Calculated properties

According to r2SCAN+rVV10, HfO₂:Ta,N (antipolar Pbca, Ta = 12.5% of cations, N = 6.25% of anions) (fully relaxed, single Hf₂₈Ta₄O₆₀N₄ SQS) has an effective coordination of Ta atoms of 6.8, an average bond length l_av of Ta of 2.075 angstrom, an effective coordination of Hf atoms of 6.8, an average bond length l_av of Hf of 2.135 angstrom, an effective coordination of N atoms of 3.8 and an average bond length l_av of N of 2.100 angstrom.
At the r2SCAN+rVV10 level, (Lu, Ta):Hf₀.₅Zr₀.₅O₂, antipolar orthorhombic Pbca, Lu/(all cations) = 12.5%, Ta/(all cations) = 12.5% (fully relaxed, single Hf₁₂Zr₁₂Lu₄Ta₄O₆₄ SQS) shows an effective coordination of Ta atoms of 6.7, an average bond length l_av of Ta of 2.048 angstrom, an effective coordination of O atoms of 3.4 and an average bond length l_av of O of 2.131 angstrom.
According to r2SCAN+rVV10, rutile TiO2 with 1 Ta for Ti and 1 N for O in 16 formula units (lowest arrangement found, stress-free, space group Cm) (remark: not checked against measurements) has a Ta-site ECoN of 6, a maximum displacement d_max of Ta from its ideal site of 0.01 angstrom, a maximum displacement d_max of O from its ideal site of 0.04 angstrom and a maximum displacement d_max of N from its ideal site of 0.00 angstrom.
At the r2SCAN+rVV10 level, (In, Ta):Hf₀.₅Zr₀.₅O₂, antipolar orthorhombic Pbca, In/(all cations) = 3.12%, Ta/(all cations) = 3.12% (fully relaxed, single Hf₁₅Zr₁₅InTaO₆₄ SQS) shows an effective coordination of Ta atoms of 6.7, an average bond length l_av of Ta of 2.050 angstrom, an effective coordination of O atoms of 3.4 and an average bond length l_av of O of 2.137 angstrom.
At the r2SCAN+rVV10 level, polar o-ZrO₂ co-doped with cation-site Ta (12.5%) and anion-site N (6.25%) (fully relaxed, single Zr₂₈Ta₄O₆₀N₄ SQS) shows an effective coordination of Ta atoms of 6.5, an average bond length l_av of Ta of 2.065 angstrom, an effective coordination of Zr atoms of 6.7, an average bond length l_av of Zr of 2.148 angstrom, an effective coordination of O atoms of 3.3 and an average bond length l_av of O of 2.136 angstrom.